compound; case; theory; remark; electron band mass [mₑ]; experimental value
3C-SiC; uniaxial [001] strain of -1%; DFT (PBEsol); doubtful: the result may have an error that comes from the set-up or the analysis; 0.29; unstrained SiC (3C, F-43m): electron mass 0.32 m_e (conductivity)
c-BP; (001) biaxial strain, ε = -2.4%; GFN1-xTB (tight binding); -; 0.52; unstrained BP (zincblende, F-43m): electron mass 0.67 m_e (300 K)